DFT results

r2SCAN+rVV10 gives Pb₂BiTe₄ in No. 166 a formation energy from the elements of -0.3 eV per atom.

r²SCAN predicts that Sr₂FeTcO₆ in No. 12 has a formation energy from the elements of -2.4 eV per atom.

r2SCAN+rVV10 predicts that BaReO₄Cl in No. 31 has a formation energy from the elements of -2.4 eV per atom.

r²SCAN predicts that Sc₂TiRh₄Be in No. 123 (treated as non-magnetic) has a formation energy from the elements of -0.9 eV per atom.

r2SCAN+U gives Li₃Fe₂O₆ in No. 43 a formation energy from the elements of -1.6 eV per atom.

r2SCAN+rVV10 predicts that CsAgPoTe in No. 129 has a formation energy from the elements of -0.5 eV per atom.

r²SCAN predicts that SrMnPdAs2 in P4/mmm has a formation energy from the elements of -0.8 eV per atom.

r2SCAN+rVV10 predicts that LiMn2AsTe in P4/nmm has a formation energy from the elements of -0.6 eV per atom.